When the reaction N-H* + SiMe2Cl2 → N-SiMe2Cl* + HCl (first ligand exchange) on β-Si3N4(0001) terminated with 6.0 NH2 and 6.0 NH groups per nm² (A_cell = 1.50 nm²) is calculated with transition-state theory on HSE06-D3(BJ)//r2SCAN+rVV10 with a ωB97M-V cluster correction (remark: r2SCAN+rVV10 missed its lab check on barriers), the log10 of the number of barrier crossings per second per free site from the gas at 1 Torr and 100 °C is -4.1, the log10 of the number of barrier crossings per second per free site from the gas at 1 Torr and 200 °C is -3.4, the log10 of the number of barrier crossings per second per free site from the gas at 1 Torr and 300 °C is -2.8, the log10 of the number of barrier crossings per second per free site from the gas at 1 Torr and 400 °C is -2.5, the log10(k_f/s⁻¹) at 100 °C starting from the adsorbed pre-reaction complex is 2.2 and the log10(k_f/s⁻¹) at 200 °C starting from the adsorbed pre-reaction complex is 4.2.

We ran transition-state theory on ωB97M-V//r2SCAN+rVV10 on the ligand transfer O* + WOF4 → O-WOF3* + F*, which hands F to a top Si atom (originally bonded to 4 O) on amorphous SiO2 with 1.4 free OH per nm² (1.45 nm² cell) (remark: not checked against measurements; a higher saddle may lie on the way; one patch of a glass that a learned potential made; the site is in a strained three-membered ring; the surface is metastable, as it has a lower form) and found that its common logarithm of the reaction frequency per free site in s⁻¹ at 150 °C, gas supplied at 1 Torr is 1.8, its common logarithm of the reaction frequency per free site in s⁻¹ at 250 °C, gas supplied at 1 Torr is 1.5, its common logarithm of the reaction frequency per free site in s⁻¹ at 350 °C, gas supplied at 1 Torr is 1.4, its log10 of the rate coefficient in s⁻¹ for crossing the activation barrier from the adsorbed state, 150 °C is 2.3, its log10 of the rate coefficient in s⁻¹ for crossing the activation barrier from the adsorbed state, 250 °C is 4.4 and its log10 of the rate coefficient in s⁻¹ for crossing the activation barrier from the adsorbed state, 350 °C is 5.8.